Computed values

We ran r2SCAN on the (010) surface of Ag2ZnSiS4 (Pc) (ending in S over AgZnS, from the bulk band edges) and found that its conduction band minimum below the vacuum level is 3.9 eV.

We ran HSE06 on orthorhombic YFeO3 (001) (outermost layer 2 O, subsurface O, from the bulk band edges) and found that its conduction band minimum below the vacuum level is 2.9 eV.

We ran HSE06 on DyCuW2O8 (001) (P-1) (outermost layer a half layer of Cu, subsurface O, from the bulk band edges) (remark: 4f levels left out) and found that its conduction band minimum below the vacuum level is 4.6 eV.

When PbTi2O5 (011) (Pmmn) (outermost layer O, subsurface Pb, from the bulk band edges) is calculated with HSE06, the conduction band minimum below the vacuum level is 2.6 eV.

We ran HSE06 on Ba3Mn2IrO9 (10-14) (R-3m) (outermost layer 2 O, subsurface Ba, from the bulk band edges) and found that its conduction band minimum below the vacuum level is 3.5 eV.

When BiMg2VO6 (010) (Cmcm) (outermost layer 2 O, subsurface V, from the bulk band edges) is calculated with HSE06, the conduction band minimum below the vacuum level is 4.6 eV.

We ran HSE06 on Ba2CaUO6 (010) (P21/c) (outermost layer O, subsurface O and Ba2CaUO2, from the bulk band edges) and found that its conduction band minimum below the vacuum level is 2.5 eV.

We ran HSE06 on Ca2CuO3 (101) (Immm) (outermost layer Ca, subsurface O, from the bulk band edges) and found that its conduction band minimum below the vacuum level is -0.4 eV.

When BaAs2 (011) (Pc) (outermost layer As, subsurface Ba, from the bulk band edges) is calculated with r²SCAN+rVV10, the conduction band minimum below the vacuum level is 3.3 eV.

We ran r2SCAN on chalcopyrite BeSnAs2 (101) (outermost layer As, subsurface Sn, from the bulk band edges) and found that its conduction band minimum below the vacuum level is 3.8 eV.

When Ni2TiO4 (100) (Fd-3m) (outermost layer a half layer of Ni2O4, subsurface Ti, from the bulk band edges) is calculated with r²SCAN+U, the conduction band minimum below the vacuum level is 4.1 eV.

When LiNbO3-type MgTiO3 (11-20) (outermost layer O, subsurface O and O, from the bulk band edges) is calculated with r2SCAN, the conduction band minimum below the vacuum level is 3.5 eV.